NbMoAl10 in R-3 by PET-OMat-S (machine-learned potential) → shear modulus (Hill average) 80.52 GPa, Young's modulus (Hill average) 192.5 GPa, elastic constant C11 185.4 GPa, elastic constant C12 29.72 GPa, elastic constant C13 78.10 GPa, elastic constant C33 228.8 GPa
rhombohedral AlScO3 in R3c by MACE-MPA-0 (machine-learned potential) → shear modulus (Hill average) 102.8 GPa, Young's modulus (Hill average) 259.0 GPa, elastic constant C11 367.6 GPa, elastic constant C12 159.9 GPa, elastic constant C13 91.52 GPa, elastic constant C33 249.0 GPa [measured: AlScO3 (perovskite, Pnma): shear modulus 140 GPa (isotropic aggregate value)]
tetragonal AuCo in P4/mmm by PET-OMat-S (machine-learned potential) → shear modulus (Hill average) 47.56 GPa, Young's modulus (Hill average) 129.2 GPa, energy of mixing from Au and Co in the Fm-3m structure 245.7 meV/atom, Poisson's ratio (Hill average) 0.358, longitudinal speed of sound in a polycrystal 3.845 km/s, transverse speed of sound in a polycrystal 1.806 km/s
monoclinic Al4PAs3 in Pm by MACE-MPA-0 (machine-learned potential) → shear modulus (Hill average) 34.66 GPa, Young's modulus (Hill average) 91.71 GPa, highest zone-centre vibration of the computed cell 374.7 cm⁻¹, Poisson's ratio (Hill average) 0.323, Vickers hardness (empirical estimate) 5.234 GPa, longitudinal speed of sound in a polycrystal 6.328 km/s